Calculated properties

Calculations on Al8Mo2W [C2/m] with mBEEF (remark: doubtful: it includes the strain energy of another functional's geometry) yield a ΔHf of -0.31 eV/atom. With r2SCAN meta-GGA, we obtain for In2MgSr3 [P4/mmm] a ΔHf of -0.38 eV/atom. With r2SCAN meta-GGA, we obtain for PdV5 [C2/m] a ΔHf of -0.13 eV/atom. With r2SCAN meta-GGA, we obtain for Cd3BeTe4 [P-43m] a ΔHf of -0.51 eV/atom. With DFT-LDA, we obtain for SnSiO4 [P63mc] (remark: doubtful: it includes the strain energy of another functional's geometry) a ΔHf of -2.24 eV/atom. Calculations on InGaAlTe4 [I-4] with DFT-LDA yield a ΔHf of -0.25 eV/atom. With r2SCAN meta-GGA, we obtain for MgSr8Ba2 [C2/m] a ΔHf of 0.03 eV/atom. Calculations on BiIn2S4 [Imma] with DFT (PBEsol) yield a ΔHf of -0.44 eV/atom. With DFT (PBEsol), we obtain for Cd2OSe [I-42d] a ΔHf of -0.75 eV/atom. Calculations on CoHf4P [P4/mcc] with r2SCAN meta-GGA yield a ΔHf of -0.62 eV/atom. Calculations on Ag4Pd4Mg [I4/mmm] with r2SCAN meta-GGA yield a ΔHf of -0.20 eV/atom. Calculations on TaVO4 [P21/c] with HSE06 hybrid DFT yield a ΔHf of -2.91 eV/atom. With SCAN+rVV10, we obtain for Al6In2AsPSb6 [Cm] (remark: doubtful: it includes the strain energy of another functional's geometry) a ΔHf of -0.22 eV/atom. With DFT (PBEsol), we obtain for InPdPtLa [P-6m2] a ΔHf of -0.85 eV/atom. With r²SCAN+D3(BJ), we obtain for Rb2Al3 [I4/mmm] (remark: doubtful: it includes the strain energy of another functional's geometry) a ΔHf of 0.01 eV/atom. With rev-vdW-DF2, we obtain for SnPd2Sc2 [P4/mbm] (remark: doubtful: it includes the strain energy of another functional's geometry) a ΔHf of -0.90 eV/atom. With HSE06 hybrid DFT, we obtain for TaSc2B2 [C2/c] a ΔHf of -0.27 eV/atom. Calculations on Pd3AgO6 [Cmmm] with MACE-MPA-0 (machine-learned potential) yield a ΔHf of -0.50 eV/atom. With MACE-MPA-0 (machine-learned potential), we obtain for Bi2CdBa2 [Cmc21] a ΔHf of -0.75 eV/atom. With r²SCAN+D3(BJ), we obtain for a sheet of ReWS3Se [Cm] (layer count 1) a ΔHf of -0.53 eV/atom. With r²SCAN+D3(BJ), we obtain for TiZr2S4Se2 [Cm] a ΔHf of -1.67 eV/atom. With rev-vdW-DF2, we obtain for Tl2CdGeSe4 [I-42m] a ΔHf of -0.43 eV/atom. With DFT (PBEsol), we obtain for MgBa2Ge2O7 [P-421m] a ΔHf of -2.49 eV/atom. Calculations on HfZrTiSe6 [Cm] with MS-B86bl (remark: doubtful: it includes the strain energy of another functional's geometry) yield a ΔHf of -1.24 eV/atom.